Calculated properties

Within binary-encounter-Bethe (BEB) theory on G0W0 levels//ωB97X-D3(BJ), gaseous Ta(OMe) (name: methoxotantalum) (remark: not checked against measurements) is found to have a total electron-impact ionization cross section Q_ion(8 eV) of 1.06 Å², a total electron-impact ionization cross section Q_ion(10 eV) of 2.64 Å², a total electron-impact ionization cross section Q_ion(12 eV) of 3.91 Å², a total electron-impact ionization cross section Q_ion(15 eV) of 5.65 Å², a total electron-impact ionization cross section Q_ion(20 eV) of 7.95 Å² and a total electron-impact ionization cross section Q_ion(30 eV) of 10.6 Å².

gaseous Ti(OEt)3 (name: triethoxotitanium) was studied in binary-encounter-Bethe (BEB) theory on G0W0 levels//ωB97X-D3(BJ) (remark: not checked against measurements), where its total electron-impact ionization cross section Q_ion(8 eV) equals 0.0707 Å², its total electron-impact ionization cross section Q_ion(10 eV) equals 0.236 Å², its total electron-impact ionization cross section Q_ion(12 eV) equals 1.21 Å², its total electron-impact ionization cross section Q_ion(15 eV) equals 3.69 Å², its total electron-impact ionization cross section Q_ion(20 eV) equals 9.51 Å² and its total electron-impact ionization cross section Q_ion(30 eV) equals 18.1 Å².

Within binary-encounter-Bethe (BEB) theory on G0W0 levels//ωB97X-D3(BJ), gaseous MoCpF2 (name: (cyclopentadienyl)difluoromolybdenum) (remark: not checked against measurements; a ground state's spin is unsure) is found to have a total electron-impact ionization cross section Q_ion(8 eV) of 0.0128 Å², a total electron-impact ionization cross section Q_ion(10 eV) of 0.294 Å², a total electron-impact ionization cross section Q_ion(12 eV) of 1.01 Å², a total electron-impact ionization cross section Q_ion(15 eV) of 2.59 Å², a total electron-impact ionization cross section Q_ion(20 eV) of 6.38 Å² and a total electron-impact ionization cross section Q_ion(30 eV) of 12.1 Å².

gaseous HfCl(NMe2) (name: chloro(dimethylamido)hafnium) was studied in binary-encounter-Bethe (BEB) theory on G0W0 levels//ωB97X-D3(BJ) (remark: not checked against measurements; the spin-orbit correction may lower a closed shell slightly too much), where its total electron-impact ionization cross section Q_ion(8 eV) equals 0.635 Å², its total electron-impact ionization cross section Q_ion(10 eV) equals 1.66 Å², its total electron-impact ionization cross section Q_ion(12 eV) equals 2.76 Å², its total electron-impact ionization cross section Q_ion(15 eV) equals 5.08 Å², its total electron-impact ionization cross section Q_ion(20 eV) equals 8.94 Å² and its total electron-impact ionization cross section Q_ion(30 eV) equals 13.9 Å².

gaseous Mn(MeCp)(CO)2 (name: dicarbonyl(methylcyclopentadienyl)manganese) was studied in binary-encounter-Bethe (BEB) theory on Hartree-Fock orbitals with an ωB97M-V threshold (remark: not checked against measurements; a ground state's spin is unsure), where its total electron-impact ionization cross section Q_ion(8 eV) equals 0.209 Å², its total electron-impact ionization cross section Q_ion(10 eV) equals 0.810 Å², its total electron-impact ionization cross section Q_ion(12 eV) equals 1.72 Å² and its total electron-impact ionization cross section Q_ion(15 eV) equals 3.07 Å².

Within binary-encounter-Bethe (BEB) theory on G0W0 levels//ωB97X-D3(BJ), gaseous W(PH3) (name: (phosphine)tungsten) (remark: not checked against measurements; a ground state's spin is unsure) is found to have a total electron-impact ionization cross section Q_ion(8 eV) of 1.65 Å², a total electron-impact ionization cross section Q_ion(10 eV) of 3.68 Å², a total electron-impact ionization cross section Q_ion(12 eV) of 5.31 Å², a total electron-impact ionization cross section Q_ion(15 eV) of 7.36 Å², a total electron-impact ionization cross section Q_ion(20 eV) of 10.2 Å² and a total electron-impact ionization cross section Q_ion(30 eV) of 13.2 Å².

Within binary-encounter-Bethe (BEB) theory on G0W0 levels//ωB97X-D3(BJ), gaseous W(OH)4 (name: tetrahydroxotungsten) (remark: not checked against measurements) is found to have a total electron-impact ionization cross section Q_ion(8 eV) of 0.251 Å², a total electron-impact ionization cross section Q_ion(10 eV) of 0.774 Å², a total electron-impact ionization cross section Q_ion(12 eV) of 1.27 Å², a total electron-impact ionization cross section Q_ion(15 eV) of 2.81 Å², a total electron-impact ionization cross section Q_ion(20 eV) of 5.64 Å² and a total electron-impact ionization cross section Q_ion(30 eV) of 9.63 Å².

Within binary-encounter-Bethe (BEB) theory on Hartree-Fock orbitals with an ωB97M-V threshold, gaseous Si(GeH3)(NMe2)3 (name: tris(dimethylamino)(germyl)silane) (remark: not checked against measurements) is found to have a total electron-impact ionization cross section Q_ion(8 eV) of 0.0380 Å², a total electron-impact ionization cross section Q_ion(10 eV) of 0.531 Å², a total electron-impact ionization cross section Q_ion(12 eV) of 1.54 Å², a total electron-impact ionization cross section Q_ion(15 eV) of 4.19 Å², a total electron-impact ionization cross section Q_ion(20 eV) of 10.6 Å² and a total electron-impact ionization cross section Q_ion(30 eV) of 20.4 Å².

Within binary-encounter-Bethe (BEB) theory on G0W0 levels//ωB97X-D3(BJ), gaseous TiMeF (name: fluoro(methyl)titanium) (remark: not checked against measurements) is found to have a total electron-impact ionization cross section Q_ion(8 eV) of 0.0577 Å², a total electron-impact ionization cross section Q_ion(10 eV) of 0.355 Å², a total electron-impact ionization cross section Q_ion(12 eV) of 0.870 Å², a total electron-impact ionization cross section Q_ion(15 eV) of 1.80 Å², a total electron-impact ionization cross section Q_ion(20 eV) of 3.73 Å² and a total electron-impact ionization cross section Q_ion(30 eV) of 6.27 Å².

Within binary-encounter-Bethe (BEB) theory on G0W0 levels//ωB97X-D3(BJ), gaseous Mo(NtBu)Me2 (name: (tert-butylimido)dimethylmolybdenum) (remark: not checked against measurements) is found to have a total electron-impact ionization cross section Q_ion(8 eV) of 0.0219 Å², a total electron-impact ionization cross section Q_ion(10 eV) of 0.639 Å², a total electron-impact ionization cross section Q_ion(12 eV) of 1.91 Å², a total electron-impact ionization cross section Q_ion(15 eV) of 4.98 Å², a total electron-impact ionization cross section Q_ion(20 eV) of 11.2 Å² and a total electron-impact ionization cross section Q_ion(30 eV) of 19.6 Å².

gaseous YEt2(NH2) (name: amidodiethylyttrium) was studied in binary-encounter-Bethe (BEB) theory on G0W0 levels//ωB97X-D3(BJ) (remark: not checked against measurements), where its total electron-impact ionization cross section Q_ion(8 eV) equals 0.0289 Å², its total electron-impact ionization cross section Q_ion(10 eV) equals 1.09 Å², its total electron-impact ionization cross section Q_ion(12 eV) equals 2.31 Å², its total electron-impact ionization cross section Q_ion(15 eV) equals 4.86 Å², its total electron-impact ionization cross section Q_ion(20 eV) equals 9.58 Å² and its total electron-impact ionization cross section Q_ion(30 eV) equals 15.8 Å².

gaseous BMe(NMe2) (name: (dimethylamido)(methyl)boron) was studied in binary-encounter-Bethe (BEB) theory on G0W0 levels//ωB97X-D3(BJ) (remark: not checked against measurements), where its total electron-impact ionization cross section Q_ion(8 eV) equals 0.122 Å², its total electron-impact ionization cross section Q_ion(10 eV) equals 0.476 Å², its total electron-impact ionization cross section Q_ion(12 eV) equals 1.00 Å², its total electron-impact ionization cross section Q_ion(15 eV) equals 2.17 Å², its total electron-impact ionization cross section Q_ion(20 eV) equals 5.22 Å² and its total electron-impact ionization cross section Q_ion(30 eV) equals 9.66 Å².

gaseous Cr(PF3)2 (name: bis(trifluorophosphine)chromium) was studied in binary-encounter-Bethe (BEB) theory on G0W0 levels//ωB97X-D3(BJ) (remark: not checked against measurements), where its total electron-impact ionization cross section Q_ion(8 eV) equals 0.244 Å², its total electron-impact ionization cross section Q_ion(10 eV) equals 0.811 Å², its total electron-impact ionization cross section Q_ion(12 eV) equals 1.42 Å², its total electron-impact ionization cross section Q_ion(15 eV) equals 2.41 Å², its total electron-impact ionization cross section Q_ion(20 eV) equals 4.90 Å² and its total electron-impact ionization cross section Q_ion(30 eV) equals 9.78 Å².

gaseous HfMeF2 (name: difluoro(methyl)hafnium) was studied in binary-encounter-Bethe (BEB) theory on G0W0 levels//ωB97X-D3(BJ) (remark: not checked against measurements), where its total electron-impact ionization cross section Q_ion(8 eV) equals 0.0601 Å², its total electron-impact ionization cross section Q_ion(10 eV) equals 0.367 Å², its total electron-impact ionization cross section Q_ion(12 eV) equals 0.801 Å², its total electron-impact ionization cross section Q_ion(15 eV) equals 1.57 Å², its total electron-impact ionization cross section Q_ion(20 eV) equals 3.72 Å² and its total electron-impact ionization cross section Q_ion(30 eV) equals 6.70 Å².

gaseous Zn(NMe2) (name: (dimethylamido)zinc) was studied in binary-encounter-Bethe (BEB) theory on Hartree-Fock orbitals with an ωB97M-V threshold (remark: not checked against measurements), where its total electron-impact ionization cross section Q_ion(8 eV) equals 0.0492 Å².

gaseous NbMe3 (name: trimethylniobium) was studied in binary-encounter-Bethe (BEB) theory on Hartree-Fock orbitals with an ωB97M-V threshold (remark: not checked against measurements), where its total electron-impact ionization cross section Q_ion(8 eV) equals 0.125 Å².